Sr2In2Sn3 (space group C2/m) by r2SCAN → calculated band gap 0.00 eV
Rb2MnBr2Cl2 (space group I4/mmm), 1 + 1 superlattice by PET-OMat-S (machine-learned potential) (remark: not the ground state) → bulk modulus 17 GPa